Calculated properties

binary-encounter-Bethe (BEB) theory on Hartree-Fock orbitals with an ωB97M-V threshold run on gaseous CoCp(C2H4), name: (cyclopentadienyl)(ethylene)cobalt (remark: not checked against measurements; Hartree-Fock's electronic state may differ from DFT's) finished: electron-impact ionization rate coefficient (Maxwellian electrons, kT = 2 eV) = 9.2e-16 m³/s, electron-impact ionization rate coefficient (Maxwellian electrons, kT = 3 eV) = 5.5e-15 m³/s, electron-impact ionization rate coefficient (Maxwellian electrons, kT = 5 eV) = 2.9e-14 m³/s, electron-impact ionization rate coefficient (Maxwellian electrons, kT = 10 eV) = 1.3e-13 m³/s
scalar-relativistic PBE0 run on hydrogen–chromium neutral-atom pair in isolation, head-on approach along the lowest potential curve found, at the stated c.m. energy (remark: not checked against measurements) finished: distance of closest approach (at 1 eV) = 1.122 Å, distance of closest approach (at 3 eV) = 1.028 Å, distance of closest approach (at 10 eV) = 0.847 Å, distance of closest approach (at 30 eV) = 0.639 Å, distance of closest approach (at 100 eV) = 0.4343 Å, distance of closest approach (at 300 eV) = 0.2819 Å
r2SCAN meta-GGA run on sapphire (Al2O3), Sb replacing Al (Sb_{Al}), charge 0, atom: O with 3 Al at 1.86 to 1.98 Å and 1 Sb at 2.25 Å, 2.2 Å from the defect finished: Bader charge of O (ground state) = -1.60 e, change in the Bader charge of O (from the perfect crystal) = 0.07 e
ωB97M-V/SMD//B3LYP-D4 run on the second intermediate in the aqueous cleavage of the Si-N bond of Si(NHSiH3)3-NH2 (a cluster model of silicon nitride) by OH⁻, 3 further explicit waters, etchant at 1 mol/L, associative path; at this point: adduct finished: Si-N Wiberg bond order (bond to the leaving group) = 0.34, intrinsic atomic orbital charge on the central Si = 1.71 e, intrinsic atomic orbital charge on the leaving N = -0.77 e, Si-O Wiberg bond order (new bond) = 0.73
rev-vdW-DF2 run on SiH4(ads) on Cl-precovered Ru(0001) with an Cl areal density of 6.9 × 10^14 cm⁻², periodic surface cell of 1.02 square nanometres (remark: this method missed its lab check on clean surfaces; it may split as it lands) finished: adsorption energy (negative if bound) = -1.11 eV
a collision-limit estimate on r2SCAN-D4//PBE0-D3(BJ) run on gas-phase reaction Zr(OEt)4 → Zr(OEt)3 + OEt (remark: not checked against measurements) finished: log10 of an upper bound on the high-pressure rate constant in s⁻¹ (200 °C) = -27.7, log10 of an upper bound on the high-pressure rate constant in s⁻¹ (300 °C) = -19.0, log10 of an upper bound on the high-pressure rate constant in s⁻¹ (400 °C) = -13.0
r2SCAN meta-GGA run on amorphous ternary oxide containing indium and gallium in a mole ratio of 1 to 1, In atom (bonded to 5 O at 2.05 to 2.29 Å), pristine structure from quench run 2 (remark: such values missed their lab check, which had only other elements; a learned potential made the glass; the sign means little, as η is near 1) finished: quadrupole coupling C_Q of ¹¹⁵In = -255 MHz, field-gradient asymmetry η = 0.99
r2SCAN+rVV10 run on CH2 on the bare molybdenum (110) surface, coverage 0.89 × 10¹⁴ cm⁻², molecular state finished: shortest bond from adsorbate C to surface Mo = 2.16 Å, shortest bond from adsorbate H to surface Mo = 2.03 Å, largest change in C-H bond length on adsorption = 0.070 Å